DFT results

compound; space group; case; functional; remark; result
zinc-blende InP; -; Bi at the In position (Bi_In), charge state +2; r²SCAN; -; "Bader charge of P (mean over 4 atoms 2.6 Å from the defect's centre) -0.70 e; Bader charge of In (mean over 11 atoms 4.2 Å from the defect's centre) 0.82 e"
cubic AlCo; Pm-3m, no. 221; interstitial P (P_i) diffusion, highest-energy transition state of 3D migration, P with 2 Co and 3 Al neighbors, host Al off-site; r²SCAN; run without spin, though r2SCAN would give the crystal moments; "Bader charge of P -1.47 e; Bader volume of P 15.5 Å³"
trigonal Al3Ni2; P-3m1, no. 164; P trapped at a vacancy of Ni, P with 8 Al and 3 Ni neighbors; r²SCAN; -; "Bader charge of P -2.09 e; Bader volume of P 24.0 Å³"
zinc-blende GaP; F-43m; S on P's site, charge +1, atom: P with 4 Ga at 2.34 to 2.38 Å, 3.9 Å from the defect; r²SCAN; -; "Bader charge of P (ground state) -0.79 e; change in the Bader charge of P (from the perfect crystal) 0.01 e"